Calculated properties

- CoNi2Al2 (I4/mmm), (0 0 1) surface plane, slab thickness = 14.4 Å: r2SCAN+rVV10 density of states within about 0.2 eV of the Fermi level 0.590 states/eV per atom
- FeCo3Ni2 (P3m1): r2SCAN density of states within about 0.2 eV of the Fermi level 0.820 states/eV per atom, spin polarisation near the Fermi level -67.91 %, largest spin moment on one atom 2.816 μB
- Sc6PAs5 (C2/m), (0 1 0) surface plane, slab thickness = 5.7 Å: r2SCAN+D3(BJ) density of states within about 0.2 eV of the Fermi level 0.365 states/eV per atom
- BaPt2Al2 (P4/nmm): r2SCAN+SOC density of states within about 0.2 eV of the Fermi level 0.559 states/eV per atom
- Ta2AuAl (I4/mmm), (1 0 0) surface plane, slab thickness = 7.8 Å: vdW-DF3-opt1 density of states within about 0.2 eV of the Fermi level 0.705 states/eV per atom
- Ti3In (Pmmn), (1 0 0) surface plane, slab thickness = 11.8 Å: r2SCAN density of states within about 0.2 eV of the Fermi level 1.080 states/eV per atom
- Sc3IrGa2Al3, (10-10) thin film, slab thickness of about 12 Å, indexed in the ordered cell, Ga atoms nearest the surface replaced with In: r2SCAN density of states within about 0.2 eV of the Fermi level 0.675 states/eV per atom
- RuPt2Au (R-3m), (11-20) surface plane, slab thickness = 6.9 Å: r2SCAN density of states within about 0.2 eV of the Fermi level 1.348 states/eV per atom
- ScCo2 (P6_3/mmc), (10-10) surface plane, slab thickness = 8.2 Å: r2SCAN+rVV10 density of states within about 0.2 eV of the Fermi level 0.783 states/eV per atom, spin polarisation near the Fermi level -33.67 %, largest spin moment on one atom 1.964 μB
- NiAu5 (C2/m), (1 0 0) surface plane, slab thickness = 17.5 Å: r2SCAN density of states within about 0.2 eV of the Fermi level 0.506 states/eV per atom
- Pd5AuIn6 (P2/m), (0 0 1) surface plane, slab thickness = 14.0 Å: HSEsol density of states within about 0.2 eV of the Fermi level 0.277 states/eV per atom
- YScAu2Ge2 (P3m1), (11-20) surface plane, slab thickness = 4.4 Å: r2SCAN+D3(BJ)+SOC density of states within about 0.2 eV of the Fermi level 0.285 states/eV per atom
- Fe3Co2Ni (P4mm): r2SCAN density of states within about 0.2 eV of the Fermi level 0.814 states/eV per atom, spin polarisation near the Fermi level -70.19 %, largest spin moment on one atom 2.789 μB
- Ti3Nb3Ge2Si (P-62m), (10-10) surface plane, slab thickness = 17.7 Å: r2SCAN density of states within about 0.2 eV of the Fermi level 0.581 states/eV per atom
- SrCuGe (P2_13), (0 0 1) surface plane, slab thickness = 12.9 Å: PBEsol density of states within about 0.2 eV of the Fermi level 0.574 states/eV per atom
- Y2RhPd (Fm-3m), (1 1 0) surface plane, slab thickness = 4.8 Å: PBEsol (remark: doubtful) density of states within about 0.2 eV of the Fermi level 0.522 states/eV per atom
- MgSc2Hf (P4/mmm): MGGAC density of states within about 0.2 eV of the Fermi level 0.788 states/eV per atom, mean Fermi velocity 2.863 10⁵ m/s
- AlCu, (010) thin film, slab thickness of about 8 Å, indexed in the ordered cell, Al atoms nearest the surface replaced with Ti: optB86b-vdW density of states within about 0.2 eV of the Fermi level 0.910 states/eV per atom
- Nb5Te4 (I4/m), (1 0 1) surface plane, slab thickness = 6.8 Å: HSE06 density of states within about 0.2 eV of the Fermi level 0.369 states/eV per atom
- TiNb2C2 (C2/c), (110) surface, 17.8 Å film: r2SCAN density of states within about 0.2 eV of the Fermi level 0.520 states/eV per atom
- Rh8Pt, (110) thin film, roughly 11 Å in thickness, a {100} face of the cubic parent, outermost rhodium substituted with iridium: HSE06 density of states within about 0.2 eV of the Fermi level 0.931 states/eV per atom
- YCuSi (P6_3/mmc), (11-20) surface plane, slab thickness = 8.2 Å: HSE06 density of states within about 0.2 eV of the Fermi level 0.244 states/eV per atom
- AuCu2Zn (I4/mmm), (1 0 0) surface plane, slab thickness = 7.5 Å: HSE06 (remark: doubtful: the k-mesh, or the interpolation on it, may be too coarse) density of states within about 0.2 eV of the Fermi level 0.261 states/eV per atom
- RhNiCuGa (F-43m), (1 1 0) surface plane, slab thickness = 8.2 Å: PBEsol (remark: doubtful) density of states within about 0.2 eV of the Fermi level 0.774 states/eV per atom
- WRhPt (Imm2), (100) surface, 5.5 Å film: HSE06 density of states within about 0.2 eV of the Fermi level 0.345 states/eV per atom
- PdNiSb (F-43m), (1 1 0) surface plane, slab thickness = 4.1 Å: LDA density of states within about 0.2 eV of the Fermi level 0.788 states/eV per atom
- LaCuIn2 (Cmcm), (1 0 0) surface plane, slab thickness = 9.0 Å: HSE06 density of states within about 0.2 eV of the Fermi level 0.406 states/eV per atom
- ZrCoSi (P2_1/m), (0 1 0) surface plane, slab thickness = 5.7 Å: LDA density of states within about 0.2 eV of the Fermi level 0.906 states/eV per atom
- Hf3Zn2 (P4/mmm), (101) surface, 9.5 Å film: PBEsol density of states within about 0.2 eV of the Fermi level 0.893 states/eV per atom
- Pt4NiCu4 (I4/mmm), (0 0 1) surface plane, slab thickness = 3.7 Å: r2SCAN density of states within about 0.2 eV of the Fermi level 0.921 states/eV per atom, spin polarisation near the Fermi level -30.07 %, largest spin moment on one atom 1.151 μB
- BaInP, (100) thin film, slab thickness of about 8 Å, indexed in the ordered cell, Ba atoms nearest the surface replaced with Ca: BEEF-vdW density of states within about 0.2 eV of the Fermi level 0.270 states/eV per atom
- Nb8Fe (Fmmm): PBEsol+SOC density of states within about 0.2 eV of the Fermi level 0.985 states/eV per atom